Simulation summary

Task: estimate the r2SCAN+rVV10 result for the reaction Mg-O + H2 → Mg-H + H-O of one molecule with one Mg-O bond in MgSiO3 (amorphous) (at one 2.01 Å bond chosen for a low-lying TS, where the attacked Mg has 4 O neighbors and the leaving O has 1 Si and 3 Mg, at 88°, 91° and 122° to the bond) (remark: a learned potential made the glass; other bonds change too; includes a lasting rearrangement of the glass).
Answer: reaction-energy zero-point correction ΔZPE (free gas and pristine glass as reference) 0.25 eV

Task: estimate the r2SCAN with semicore states result for an O atom (bonded to 1 Ga and 2 Zn at 1.81 to 1.91 Å) in amorphous Ga-Zn oxide (Ga:Zn = 1:1) (defect-free, quenched sample 6) (remark: such values missed their lab check; a learned potential made the glass; the sign means little, as η is near 1).
Answer: NQCC C_Q for ¹⁷O 4.70 MHz

Q: What does r²SCAN give for vacancy-assisted Ca migration in IrSi (iridium monosilicide) (Pnma) (Si-substitutional, in a pair with V_Si, axes chosen so that c > a > b) (remark: not checked against measurements; may not be converged with the cell's size; the host rearranges differently round the pair and the lone vacancy)?
A: The impurity–vacancy binding energy (positive if attractive) is 1.75 eV.

Q: What does HISS give for a near-interfacial P atom occupying one C site in a stack of SiO2 on the polar planes of 4H-SiC (in 4H-SiC, 1.2 Å from Si-face SiO2/4H-SiC(0001) interface 1, site coordinated by 4 Si) (remark: one site in one model; shallow levels aren't counted)?
A: The most stable charge state from the VBM to the CBM of 4H-SiC is 1 e.

Q: What does r²SCAN give for Au on Si's site next to S on Si's site in diamond cubic Si (Fd-3m) (in its lowest form at each charge)?
A: The lowest eigenvalue of the elastic dipole tensor in charge state 0 (positive for lattice expansion) is -3.8 eV, the P2 (q = 0), elastic dipole tensor eigenvalue with P1 ≤ P2 ≤ P3 (positive for expansion) is 4.1 eV and the maximum eigenvalue of the elastic dipole tensor Pij for q = 0 (positive = expansive) is 4.8 eV.

Task: estimate the HISS result for an Al vacancy near the interface of Si3N4 on the polar faces of Al0.25Ga0.75N (1.4 Å into the Al0.25Ga0.75N from interface 2, the N face, (000-1), of Al0.25Ga0.75N against Si3N4, at a site bonded to 4 N, Fermi level at the VBM of Al0.25Ga0.75N, against fcc Al) (remark: one site in one model; includes a wider rearrangement of the stack; a broken-symmetry spin state; a hybrid's energy for a metal is a doubtful reference; not checked against measurements).
Answer: formation energy for a defect charge of 0 8.71 eV

Task: estimate the HSE result for the Fe-Li pair (FeGa–LiGa) in β-gallia (C2/m) (most stable geometry for each charge state) (remark: the supercell may bias an open shell's anisotropy; not checked against measurements).
Answer: lowest eigenvalue of the elastic dipole tensor in charge state 0 (positive for lattice expansion) -2.3 eV, P2 (q = 0), elastic dipole tensor eigenvalue with P1 ≤ P2 ≤ P3 (positive for expansion) 0.6 eV and maximum eigenvalue of the elastic dipole tensor Pij for q = 0 (positive = expansive) 1.9 eV

Q: What does harmonic transition-state theory on rev-vdW-DF2 give for the reaction Ti(CH3)2Cp2* → Ti(cyclo[CCHCHCHCH])(CH3)2(Cp)* + H* on Si-terminated C54-TiSi2(111) precovered with 3.9 N(CH3)2 per nm² (surface cell area 1.82 nm²) (remark: this method missed its lab check on clean surfaces' barriers; the surface itself rearranges; the layer rearranges into a higher form than its reference, and a lower one may exist; the search may have missed a lower arrangement of the layer; the barrier may be far too high, as the top wasn't joined to the reactant; no saddle, as the path falls straight to the products; may be too fast, as any rise to the separated fragments isn't counted)?
A: The log₁₀ of the forward rate constant kf (s⁻¹) at 200 °C is -11.7, the log₁₀ of the forward rate constant kf (s⁻¹) at 300 °C is -7.6, the log₁₀ of the forward rate constant kf (s⁻¹) at 400 °C is -4.6 and the log₁₀ of the reaction probability per gas-surface collision at 300 °C, without blocking by the layer is -20.5.

Task: estimate the ωB97X-D3(BJ) result for the gas-phase ligand exchange InH2(CH3) + AlH3 → InH3 + AlH2(CH3).
Answer: first reactant's reacting In–C bond length 2.14 Å, Mayer bond order of the reacting In-C bond in the first reactant 1.02, Hirshfeld atomic charge on indium in reactant 1 0.50 e, second reactant's reacting Al–H bond length 1.59 Å, second-reactant Mayer bond order for the Al–H bond that undergoes reaction 0.95 and q(Al) (Hirshfeld, second reactant) 0.49 e

Task: estimate the r2SCAN on HSE06 geometries result for the Mg-N pair (MgAl–NO) in alpha-aluminium oxide (R-3c) (charge +1, spin 1/2, about C1 symmetry, nucleus: Al with 5 O at 1.85 to 1.97 Å and 1 N at 1.93 Å, 1.93 Å from the atom with the most spin) (remark: the isotropic part lacks core polarization).
Answer: a_iso(²⁷Al) -24.5 MHz and ²⁷Al dipolar hyperfine coupling b (A∥ = a_iso + 2b) 0.78 MHz

Q: What does PBEsol on HSE06 geometries give for the Na-vacancy pair (NaZn–VO) in ZnO (zinc(II) oxide) (charge 0, spin 1/2, about Cs symmetry, nucleus: O with 4 Zn at 1.93 to 1.99 Å, 1.93 Å from the atom with the most spin, mean of 2 alike) (remark: this charge is never the stable one)?
A: The ¹⁷O isotropic hyperfine coupling constant is -21.0 MHz, the anisotropic part b of the ¹⁷O hyperfine interaction (A∥ = a_iso + 2b) is -4.76 MHz, the ¹⁷O CQ is -0.73 MHz and the Voronoi spin population of the atom is 0.034 electrons.

Task: estimate the RPBE result for a Si dangling bond (backed by three Si, a centre of the Pb family) near the interface of Si(001)/SiO2 interface (0.9 Å into the Si from interface 1, total charge 0, reaction: Si-H + HF → Si-F + H2) (remark: one path at one site in one model; not checked against measurements).
Answer: initial-state energy EIS referenced to the isolated neutral passivated dangling bond and HF(g) 0.52 eV, relative energy of the transition structure (zero: neutral passivated defect alone + gaseous HF) 1.76 eV, product-state energy referenced to the isolated neutral passivated defect and gaseous HF -0.36 eV and reaction energy from isolated reactants to isolated products -0.75 eV

Task: estimate the PBEsol ΔSCF on HSE06 geometries result for an O atom (bonded to 2 Zr at 2.12 to 2.29 Å and 2 Hf at 2.16 to 2.18 Å; 2.5 Å from the defect's centre; 5.2 Å into the orthorhombic Hf0.5Zr0.5O2 from the interface) at an O vacancy (charge 0; 4.5 Å into the orthorhombic Hf0.5Zr0.5O2 from the interface) in a stack of layer of (100)-oriented o-Hf0.5Zr0.5O2 with an amorphous SiO2 underlayer (remark: atoms' shifts narrowly missed their lab check; one small model of the interface; the alloy is an ordered stand-in).
Answer: O 1s core-level shift (CLS) referenced to the same atom in the defect-free cell 0.01 eV, initial-state O 1s binding energy shift relative to the same atom in the defect-free structure 0.10 eV and final-state contribution to the O 1s core-level shift relative to the same atom without the defect -0.09 eV

Task: estimate the binary-encounter-Bethe (BEB) theory on G0W0 levels//ωB97X-D3(BJ) result for gaseous ZnEt2(SMe2) (name: (dimethyl sulfide)diethylzinc) (remark: this method missed its lab check).
Answer: maximum total electron-impact ionization cross section 25.4 Å²

Task: estimate the DD-PBE0 on HSE06 geometries result for the Sc-vacancy pair (ScAl–VN) in AlN (aluminum nitride) (charge 0, spin 1/2, about Cs symmetry, nucleus: Al with 3 N at 1.89 to 1.92 Å, 2.99 Å from the atom with the most spin, mean of 2 alike).
Answer: Voronoi spin population of the atom 0.160 electrons

Q: What does detailed balance with unit sticking on optB88-vdW//rev-vdW-DF2 give for Cu(hfac)(vtms) adsorbed on Al/Cu-terminated η2-CuAl(001) (axes b < c < a) (hfac: hexafluoroacetylacetonate, vtms: vinyltrimethylsilane, SiC5H12) (remark: the same calculation in rev-vdW-DF2 missed its lab check on binding energies)?
A: The log10(kd/s⁻¹) for desorption at 200 °C is -24.0, the log10(kd/s⁻¹) for desorption at 300 °C is -16.5 and the log10(kd/s⁻¹) for desorption at 400 °C is -11.2.

Q: What does transition-state theory on r2SCAN+rVV10 give for a single Pd adatom on monolayer 1T-ZrS2 (remark: this method missed its lab check on barriers)?
A: The single-path hopping rate in the most favorable direction at 25 °C is 0.38 s⁻¹, the single-path hopping rate in the most favorable direction at 100 °C is 150 s⁻¹, the single-path hopping rate in the most favorable direction at 250 °C is 130000 s⁻¹ and the single-path hopping rate in the most favorable direction at 400 °C is 5.8e+06 s⁻¹.

Task: estimate the r2SCAN+rVV10 result for the reaction F(g) → F(surface) on F-adsorbed Ag(111) (θ = 1.2 F/nm², initially adsorbate-free surface) (0.86 nm² surface cell) (remark: this method missed its lab check).
Answer: mean ΔE_rxn from zero up to this coverage -3.78 eV

Task: estimate the r2SCAN with HSE06 band edges result for Rh on the Zr site (RhZr) in ordered Hf0.5Zr0.5O2 (Cmmm) (μi = μi(pure element) for every species) (remark: not checked against measurements).
Answer: defect formation energy at mid-gap 8.63 eV and lowest-formation-energy charge state at midgap -1 e

Task: estimate the PBE0-D3(BJ)/SMD//B3LYP-D4 result for the aqueous cleavage of the B-O bond of B(OH)2-OSi(OH)3 (a cluster model of borosilicate glass) by F⁻ (1 further explicit water, etchant at 1 mol/L, associative path) (remark: this method missed its lab check; the change with temperature is unreliable; with so few waters the barrier may be far off).
Answer: base-10 logarithm of the per-bond Eyring rate in s⁻¹ at 80 °C and an etchant concentration of 1 mol L⁻¹ 0.8

Q: What does r2SCAN-D4//ωB97X-D3(BJ) give for the gas-phase abstraction Ir(acac)(cod) + CH3 → Ir(CH3C(O)CHC(CH2)O)(cod) + CH4 (acac: acetylacetonate, cod: 1,5-cyclooctadiene) (remark: the same calculation in ωB97M-V missed its lab check on activation energies)?
A: The enthalpy of activation at 298 K (doublet pathway, from separated reactants) is 20.9 kJ mol⁻¹.

Q: What does r²SCAN give for vacancy-assisted Si migration in OsAl (Pm-3m) (Al-site substitutional–vacancy pair, vacancy also on the Al site) (remark: this method missed its lab check; an upper bound)?
A: The activation energy for diffusion with a frozen-in vacancy concentration is 3.90 eV.

Task: estimate the r2SCAN+rVV10 result for an F atom (bonded to Ga of the surface; F-surface Ga 1.78 Å) of reacted NF3 (split into N2 (with N from the slab, on Ga) and 3 × F (on Ga)) on bare, unpassivated (10-10) GaN (adsorbate coverage of 1.01 per nm²) (remark: other products may be lower).
Answer: vertical distance above the highest heavy atom of the adsorbate-free surface 1.7 Å

Q: What does PBE0-D3(BJ) on r2SCAN+rVV10 geometries give for the reaction B-N + CH3OH → B-OCH3 + H-N of one molecule with one B-N bond in amorphous SiBCN with 8% H (modelled as Si28B24N54C8H10) (at the bond with the lowest transition state found) (remark: barely checked against measurements; the glass is a bond-switching model; this glass's gap and easiest reactions may be those of defects; probably about 0.2 eV too low, to judge by coupled cluster on molecules; the molecule may have easier ways to react; the attacked bond doesn't fully break)?
A: The activation energy relative to the molecule's lowest-energy state next to the bond is 0.01 eV.

Q: What does RPBE ΔSCF on r2SCAN+rVV10 geometries give for a Ga atom (in C2H5Ga; bonded to C, and to 3 Ir of the surface) of reacted GaEt3 (split into C2H5Ga (on Ir) and 2 × C2H5 (on Ir)) on bare Ir(111) surface (adsorbate coverage of 0.98 per nm²) (remark: its lab check passed, but had no case like this; its calibration, in a metal, may not carry over; other products may be lower)?
A: The Ga 2p3/2 BE (vs. EF, one-point calibration to experiment) is 1116.09 eV.

Task: estimate the r2SCAN with a full core hole result for an O atom (neighbours Zn at 1.95 Å (which has 4 O), In at 2.11 Å (6 O), In at 2.13 Å (5 O)) in amorphous In-Ga-Zn oxide (In:Ga:Zn = 1:3:6) (defect-free, quenched sample 7, 1 eV broadening, energy scale calibrated to ZnO's measured peak) (remark: not checked against measurements; a learned potential made the glass).
Answer: O K-edge XANES peak height (absolute cross section, peak 1 of 3) 0.75 Mb, peak absorption cross section at the oxygen K edge (2nd peak out of 3) 0.91 Mb and absolute height of the 3rd of 3 oxygen K-edge absorption peaks 0.40 Mb

Q: What does binary-encounter-Bethe (BEB) theory on G0W0 levels//ωB97X-D3(BJ) give for gaseous Rh(hfac)(CO) (name: carbonyl(hexafluoroacetylacetonato)rhodium) (remark: not checked against measurements)?
A: The total ionisation cross section σ_ion for 10 eV electrons is 0.319 Å², the total ionisation cross section σ_ion for 12 eV electrons is 1.23 Å², the total ionisation cross section σ_ion for 15 eV electrons is 2.83 Å², the total ionisation cross section σ_ion for 20 eV electrons is 6.90 Å², the total ionisation cross section σ_ion for 30 eV electrons is 14.9 Å² and the total ionisation cross section σ_ion for 50 eV electrons is 23.2 Å².

Task: estimate the DD-r2SCAN result for Rh on Ga's site in zinc-blende GaAs (F-43m) (net spin 2 μB at charge 0 and 3 μB at charge -1) (remark: the spin is unsure; such values missed their lab check).
Answer: vertical photoluminescence energy for electron capture at charge 0 0.53 eV, vertical optical transition energy for electron ionization at q = -1 0.80 eV, vertical photoluminescence energy for hole capture at charge -1 0.55 eV and vertical hole photoionization energy of the defect in charge state 0 0.82 eV

Task: estimate the r2SCAN+rVV10 result for the band of the Hf-O stretch of OH bonded to Hf and Mo (mixed with the skeletal bend at Mo bonded to Cl and four O; Hf-O stretch of O bonded to Hf and Mo; one mode per cell) at the reacting site after the step O-H* + MoO2Cl2 → O-MoO2Cl* + HCl on amorphous HfO2 with 6.7 OH per nm² (1.2 nm² cell) (remark: not checked against measurements; one small patch, and a learned potential made the glass; the product may have lower forms; less sure, as it couples to atoms that were held).
Answer: IR intensity per cell with the field normal to the surface 0.6 km/mol

Q: What does RPBE on rescaled r2SCAN geometries give for a pair of substitutional Ta and P atoms on the Cu sublattice of Cu (copper) (Fm-3m) (supercell of 108 sites, pair distance 4.46 Å, ideal sites 4.37 Å apart, 2 shared host neighbours) (remark: the same calculation in r2SCAN missed its lab check on indium's pairs in Cu and Ag)?
A: The binding energy Eb (positive values indicate an attractive interaction) is 0.054 eV.

Task: estimate the rev-vdW-DF2//r2SCAN+rVV10 result for the ligand transfer F* + SiCl2(CH3)2 → Cl* + SiFCl(CH3)2, which hands Cl to a top Ga atom (originally bonded to 6 F) on sixfold-coordinated site on GaF3(01-12) (2.01 nm² surface cell) (remark: not checked against measurements).
Answer: adsorption energy of the unreacted molecule (negative = exothermic) -0.90 eV, reaction energy ΔE = E(separated products) − E(separated reactants) -0.66 eV, energy of the adsorbed product state with respect to the separated reactants -1.66 eV and E_des(product) 1.00 eV

Q: What does r2SCAN+rVV10 give for the etch step (*Si)SiCl3 + HCl(g) → *SiH + SiCl4(g) (HCl breaking the last Si-Si back bond; once the site has reacted with 2 HCl) on Si0.5Ge0.5(100)-(2×1), with one Cl on each dimer atom (at the Si that starts bonded to Cl at 2.04, Cl at 2.04, Cl at 2.04 and Si at 2.38 Å, whose 2.38 Å bond breaks, 1.22 nm² cell) (remark: not checked against measurements; includes the strain of a crowded layer; one random arrangement of the alloy)?
A: The adsorption energy of the pre-reaction complex (negative if exothermic) is -0.17 eV.